Computed values

Q: What does LDA give for MgAl$_{2}$S$_{2}$Se$_{2}$ (R$\bar{3}$m, #166) (-1.6% equibiaxial strain in (0001))?
A: The electron effective mass is 0.42 m_e.

Task: estimate the r²SCAN result for TiVSi$_{2}$ (Cmmm, #65) (remark: doubtful).
Answer: average electron speed at the Fermi level 3.794 10⁵ m/s

Q: What does Stillinger-Weber (force field) give for a two-dimensional crystal of ordered MoS$_{0.5}$Se$_{1.5}$ (+1% in-plane uniaxial strain perpendicular to the shortest lattice vector)?
A: The strain energy per atom is 0.946 meV atom⁻¹ and the σ$_{2D}$ (uniaxial, tensile positive) is 0.984 N/m.

Q: What does PBEsol give for rock-salt EuS (Fm-3m) (+1.6% uniaxial strain along [111], other dimensions held)?
A: The net magnetization is 3.48 μB per atom.
When unstrained EuS (NaCl type, Fm-3m) is measured, the saturation moment per atom is 3.44 μB (0 K).

Q: What does PET-OMAD-S (machine-learned potential) give for Sr$_{2}$HfPbO$_{6}$ (Fm$\bar{3}$m, #225) (5 GPa)?
A: The G$_{H}$ is 76.14 GPa, the isotropic Young's modulus in the Voigt–Reuss–Hill (VRH) scheme is 198.3 GPa, the elastic constant C$_{11}$ is 320.0 GPa, the elastic constant C$_{12}$ is 90.25 GPa and the elastic constant C$_{44}$ is 57.49 GPa.

Q: What does PBE give for Ta3NbN4O4 (Cm)?
A: The volume is 13.7 Å³ per atom.

Q: What does PBE give for InGa$_{2}$AlO$_{6}$ (R3, #146) (+0.75% equibiaxial strain in (0001))?
A: The electron effective mass is 0.23 m_e.

Task: estimate the GW (G0W0 from PBE) result for ordered AlSe$_{0.5}$S$_{0.5}$ (P$\bar{6}$m2, #187) (+1.6% equibiaxial strain in (0001)).
Answer: theoretical lowest direct bandgap 3.157 eV